Simulation summary

According to r²SCAN+rVV10, the etch step (*Ge)2(*GeH)Ge(OH) + H2O(g) → (*Ge)2Ge(OH)2 + *GeH2 (H2O breaking the Ge-Ge dimer bond) on Ge(100)(2×1) with two H atoms per dimer (one on each Ge) (1.28 nm² cell) has a length of the new Ge-O bond in the product of 1.80 Å and a length of the new Ge-H bond in the product of 1.53 Å.